Simulation summary

rev-vdW-DF2 gives the reaction Ti(N(CH3)2)3(Cp)* → Ti(N(CH3)2)3* + (Cp)* on Al-terminated Al3Ti(110) (remark: this method puts whole depositions too far uphill) a ΔE_rxn (species adsorbed separately) of -0.91 eV.
r²SCAN+rVV10 gives a free-standing (001) slab of monoclinic (P21/c) ZrO2 with 2 cation layers (27 Å² surface cell, 2 H2O added to each of the top and bottom faces) (remark: not checked against measurements) an interlayer spacing between cation layers 1 and 2 (numbered from the surface, averaged over both faces) of 2.661 Å.
HSE06 ΔSCF on r²SCAN geometries predicts that Cl on O's site next to a vacancy of O in Cu2O (Pn-3m) (charge +1, atom: Cl with 4 Cu at 2.14 to 2.28 Å, part of the defect) (remark: such values missed their lab check, which had only other elements) has a Cl 2p BE shift referenced to the chlorine-on-oxygen defect with charge +1 of -0.37 eV.
RPBE gives substitutional Ar on the Ni site at the 1/2⟨110⟩ edge dislocation in Ni (Fm-3m, no. 225) (Burgers vector b = 1/2⟨110⟩, ξ = ⟨112⟩, glide on (111), linear defect density of 1 per 8.7 Å) (remark: the same calculation in r2SCAN missed its lab check) a dislocation binding energy Eb (Eb > 0 means attraction) of 1.17 eV.
rev-vdW-DF2//r²SCAN+rVV10 predicts that the reaction Mo(NMe2)4 → C8H23MoN4* + H* (by C-H scission; Mo(NMe2)4 = tetrakis(dimethylamido)molybdenum) at a full inhibitor layer of (dimethylamino)trimethylsilane (bound by SiMe3(NMe2) → SiC5H14N* + ½ H2; 2.0 per nm²) on W (110), bare (simulation cell cross-section 1.48 nm²) (remark: not checked against measurements; an unconfirmed saddle) has a transition-state energy relative to the separated reactants of 1.03 eV, an energy barrier with respect to the adsorbed state of 1.56 eV and a TS energy on the inhibited surface relative to that on the uninhibited surface, each at its best site of 4.86 eV.
HSE06 on r²SCAN geometries predicts that an H atom (of a hydroxyl; nearest O at 0.970 and 2.24 Å; its O has In at 2.26 Å (which has 6 O), In at 2.30 Å (6 O), In at 2.46 Å (6 O)) at interstitial H (charge -1; as a hydroxyl; nearest metals In at 2.5 Å, In at 2.7 Å, Zn at 2.7 Å, In at 2.7 Å and In at 2.9 Å) in InGaZnO4 in a low-density amorphous state at 5.53 g/cm³ (remark: such values missed their lab check, which had only other elements; a learned potential made the glass; metals trap two of the electrons, and in HSE06 such forms are almost never as stable as charge +1; includes a lasting rearrangement of the glass) has a ²H C_Q of 0.290 MHz and a quadrupole asymmetry parameter η of 0.06.
a collision-limit estimate on r²SCAN-D4//PBE0-D3(BJ) gives the gas-phase reaction P(iBu)3 → P(iBu)2 + iBu (remark: not checked against measurements) a log10 of an upper bound on the high-pressure rate constant in s⁻¹ at 200 °C of -8.1, a log10 of an upper bound on the high-pressure rate constant in s⁻¹ at 300 °C of -2.9 and a log10 of an upper bound on the high-pressure rate constant in s⁻¹ at 400 °C of 0.8.
RPBE ΔSCF on r²SCAN+rVV10 geometries gives a C atom (bonded to 3 H and C) of intact adsorbed Si(nPr)Cl3 on clean TiN(100) slab (areal coverage of 0.86 per square nanometer) (remark: its lab check passed, but had no case like this; at best metastable, as a reacted form is lower; a bond of the surface opens; the hole is probably overscreened in this small cell) a C 1s core-level binding energy (CLBE, Fermi-level reference, aligned to one measured peak) of 285.94 eV.
ωB97X-D3(BJ) predicts that gaseous n-C3F7I (name: heptafluoro-1-iodopropane) has a net charge on each F atom from Hirshfeld population analysis of -0.06 e, a minimum Hirshfeld charge on a single C atom of 0.08 e, a most positive stockholder (Hirshfeld) charge of any C atom of 0.20 e and a Hirshfeld partial charge on iodine of 0.05 e.
r²SCAN-D4/SMD//B3LYP-D4 gives the aqueous cleavage of the In-N bond of In(OH)F(H2O)-NHIn(OH)2(H2O) (a cluster model of InN) by OH⁻ (3 further explicit waters, etchant at 1 mol/L, hydrolysis) (remark: this method missed its lab check; the metal has fewer neighbors than in many solids, so may react far more easily than its film; the metal may hold too few waters; ωB97M-V's barriers on metals are below measured ones; forms with a further bridge, which can be much lower, were left out) an activation free energy at 25 °C (largest rise from the reactants or any earlier minimum) of 54.1 kJ mol⁻¹ and a log₁₀(k_TST/s⁻¹) per bond (25 °C, [etchant] = 1 M) of 3.3.
HSE06 predicts that YPt2B (P6222) (r2SCAN structure) has an areal ballistic conductance for transport normal to the (0001) plane of 0.128 ×10¹⁵ S/m², an areal ballistic conductance for transport normal to the (10-10) plane of 0.0945 ×10¹⁵ S/m², an areal ballistic conductance for transport normal to the (11-20) plane of 0.0935 ×10¹⁵ S/m² and an areal ballistic conductance for transport normal to the (10-11) plane of 0.108 ×10¹⁵ S/m².
r2SCAN gives the Sn_{Hf}–Al_{Hf} center in baddeleyite-type HfO2 (charge state -1) a Bader partial charge q on one oxygen atom lying 0.7 Å from the defect center of -1.40 e, a Bader partial charge q on one oxygen atom lying 2.2 Å from the defect center of -1.37 e, a Bader partial charge q on one oxygen atom lying 2.3 Å from the defect center of -1.39 e, a Bader partial charge q on one oxygen atom lying 2.4 Å from the defect center of -1.33 e, a Bader partial charge q on one hafnium atom lying 2.8 Å from the defect center of 2.63 e and an average net Bader charge of 2 oxygen atoms at a distance of 2.9 Å from the defect centre of -1.31 e.
LDA gives Al,F-codoped polar orthorhombic ZrO2 (Pca2₁) with Al on 12.5% of cation sites and F on 6.25% of anion sites (0 GPa, Zr28Al4O60F4 quasirandom supercell, single configuration) (remark: not checked against measurements; the polar phase is strongly distorted; a more distorted form of the stress-free polar phase is lower; uncertain, as one strain is very soft) a Hill-averaged bulk modulus of 170 GPa and a GH of 79 GPa.
r²SCAN+rVV10 predicts that the removal of one surface atom as AgCl(g) on initially bare Ag(111), after adsorbing 4.6 Cl per nm² (0.86 nm² cell) (remark: not checked against measurements; an upper bound) has an E_rem, lowest value among the sites found, any ligands sourced from the surface of 3.74 eV.
PBE0-D3(BJ)//ωB97X-D3(BJ) predicts that F atom loss from gaseous SnF2(OH)2 to form SnF(OH)2 (remark: not checked against measurements) has an energy required to break the bond at T = 0 K of 4.54 eV.
ωB97M-V//ωB97X-D3(BJ) gives the gas-phase dissociation Si(SH)4⁻ → Si(SH)3⁻ + SH (remark: not checked against measurements) a ΔE of dissociation at 0 K of 1.64 eV.
CCSD(T)//ωB97X-D3(BJ) gives the gas-phase reaction e + Zr(OH) → OH⁺ + Zr + 2e (remark: not checked against measurements; an atom's spin-orbit lowering may be too small) a 0 K thermochemical limit for the reaction of 18.22 eV.
r²SCAN+rVV10 predicts that a freestanding (001)-oriented Hf0.5Zr0.5O2 thin film 6 cation layers thick, cut from the ferroelectric orthorhombic Pca2_1 phase (polar axis: c, cation order: alternating Hf/Zr planes, NH3 uptake per face: 2 per 26 Å² cell, face labels: by as-cut polarization) (remark: not checked against measurements; the film left that phase as it relaxed, and what it became depends on the search) has a cation sublattice layer spacing L1–L2 (L1 at the positive face of the polarization P) of 2.276 Å, a cation sublattice layer spacing L2–L3 (L1 at the positive face of the polarization P) of 2.835 Å, a cation sublattice layer spacing L3–L4 (L1 at the positive face of the polarization P) of 2.306 Å, a cation sublattice layer spacing L4–L5 (L1 at the positive face of the polarization P) of 2.834 Å and a cation sublattice layer spacing L5–L6 (L1 at the positive face of the polarization P) of 2.309 Å.
CCSD(T)//PBE0-D3(BJ) predicts that the gas-phase reaction GeMe3(iPr) → GeHMe3 + propene (remark: not checked against measurements) has an enthalpy of activation at 298 K (one step) of 399.9 kJ mol⁻¹.
collision-limit rate theory on CCSD(T)//ωB97X-D3(BJ) gives the protonolysis reaction ScCl3(g) + CH3OH(g) → Sc(CH3O)Cl2(g) + HCl(g) (remark: the same calculation in ωB97M-V missed its lab check on rates; no saddle was found, and the real rate may be far lower; the pair may be trapped as a complex) a log10 k∞ at 100 °C (upper limit, k∞ in cm³ molecule⁻¹ s⁻¹) of -10.1, a log10 k∞ at 200 °C (upper limit, k∞ in cm³ molecule⁻¹ s⁻¹) of -9.9, a log10 k∞ at 300 °C (upper limit, k∞ in cm³ molecule⁻¹ s⁻¹) of -9.8 and a log10 k∞ at 400 °C (upper limit, k∞ in cm³ molecule⁻¹ s⁻¹) of -9.7.
r²SCAN-D4/SMD//B3LYP-D4 with no outer waters gives [Ru(H2O)6]³⁺(aq) + C3H6NO2⁻(aq) ⇌ [Ru(C3H6NO2)(H2O)4]²⁺(aq) + 2 H2O (ligand, in any protonation state: β-alaninate) (remark: the same calculation in ωB97M-V/SMD missed its lab check; the method's mean absolute error on like measurements is 8.8 log units) a base-10 logarithm of the binding constant K at 25 °C of 31.2.
RPBE on rescaled rev-vdW-DF2 geometries predicts that a single W dopant replacing a host atom 5.2 Å under the Mo(111) surface (remark: the same calculation in rev-vdW-DF2 missed its lab check on pure metals) has a W-for-Mo substitution energy vs. solid tungsten and molybdenum of 0.02 eV.
HSE06-D3//r²SCAN+rVV10 gives SiHMe3 adsorbed on bare AlN(10-10) (coverage 1.08 per nm², intact) (remark: not checked against measurements; at best metastable, as a reacted form is lower in r2SCAN+rVV10) a binding energy to the surface (negative if bound) of -1.25 eV.
optB88-vdW//rev-vdW-DF2 predicts that the decomposition of the BH adsorbate to B and H adatoms on ruthenium (10-15) (remark: the same calculation in rev-vdW-DF2 missed its lab check) has a reaction barrier measured from the adsorbed reactant of 0.18 eV.